formula, system, functional, nearest-neighbour B–Ru spacing (minimum) [Å], Bader charge on the boron solute [e], solute-induced expansion normal to the boundary (relative to the clean boundary) [Å]
B at the (112̄3)[11̄00] symmetric tilt boundary in hexagonal close-packed Ru, "interstitial, 3.63 solute atoms per nm²", DFT-r2SCAN, 2.14, -0.19, 0.16